compound	space group	system	method	remark	result
Pt3Cd	Pm-3m	-	LAK	-	near-Fermi-level density of states (DOS, window half-width ≈ 0.2 eV) 0.951 states/eV per atom
CoNiSi4	R-3m	+1.5% strain applied along the [0001] axis	GGA-PBE	-	near-Fermi-level density of states (DOS, window half-width ≈ 0.2 eV) 0.183 states/eV per atom
Na2Ga	I4/mcm	on the lattice of Na2Au	r²SCAN	doubtful	near-Fermi-level density of states (DOS, window half-width ≈ 0.2 eV) 0.405 states/eV per atom
ordered Hf1.5Zr0.5N	Amm2	-	SCAN	-	near-Fermi-level density of states (DOS, window half-width ≈ 0.2 eV) 0.419 states/eV per atom
HfTa2NbC4	P2/m	strained +1.5% in shear between [010] and [001]	GGA-PBEsol	doubtful: a label or description may not fit the structure that was computed	near-Fermi-level density of states (DOS, window half-width ≈ 0.2 eV) 0.314 states/eV per atom; strain energy per atom 1.780 meV/atom; shearing stress 3.344 GPa
WTa3N4	P-3m1	-	WC	-	near-Fermi-level density of states (DOS, window half-width ≈ 0.2 eV) 0.237 states/eV per atom
WNbCSi	R3m	biaxial ε∥ = +2.4%, (0001) plane	GGA-PBE	-	near-Fermi-level density of states (DOS, window half-width ≈ 0.2 eV) 0.730 states/eV per atom; ⟨vF⟩ 3.890 10⁵ m/s; strain energy per atom 9.216 meV/atom; average in-plane stress (σxx + σyy)/2 (tensile > 0) 4.763 GPa
HfTa3Si4	Pmm2	-	GGA-PBE	-	near-Fermi-level density of states (DOS, window half-width ≈ 0.2 eV) 0.459 states/eV per atom